Computed values

* α-quartz silica (P3$_{2}$21), pair made of a vacancy on the O sublattice and B replacing Si (V$_{O}$–B$_{Si}$), charge 0, spin 1/2, about C1 symmetry, nucleus: O with 1 B at 1.37 Å and 1 Si at 1.62 Å, 4.02 Å from the atom with the most spin: r²SCAN on HSE06 geometries (remark: in a test radical the isotropic part was over 25% off the all-electron value) ¹⁷O isotropic hyperfine coupling constant -4.55 MHz, electron–nuclear dipolar coupling constant T for ¹⁷O (A∥ = A$_{iso}$ + 2T) -0.77 MHz
* baddeleyite-type hafnium oxide, S replacing O (S$_{O}$), charge -1, spin 1/2, on the O site with 3 Hf at a mean 2.08 Å, about C1 symmetry, nucleus: O with 4 Hf at 2.13 to 2.27 Å, 2.14 Å from the atom with the most spin: r²SCAN on HSE06 geometries (remark: in a test radical the isotropic part was over 25% off the all-electron value) ¹⁷O isotropic hyperfine coupling constant -4.10 MHz, electron–nuclear dipolar coupling constant T for ¹⁷O (A∥ = A$_{iso}$ + 2T) -5.76 MHz